anatase (titanium dioxide), Mn substitutional on Ti, charge -1, spin 2, about D2d symmetry, nucleus: Mn with 6 O at 1.90 to 2.02 Å, part of the defect and with the most spin / HSE06 (remark: not checked against measurements) / manganese-55 quadrupolar coupling constant 49.6 MHz / η 0.00
zinc blende gallium phosphide (F-43m), Mn substitutional on Ga, charge 0, spin 2, about C3v symmetry, nucleus: Mn with 4 P at 2.40 to 2.42 Å, part of the defect and with the most spin / PBEsol on HSE06 geometries (remark: not checked against measurements; rough, as it's sensitive to the k-mesh) / manganese-55 quadrupolar coupling constant 38.3 MHz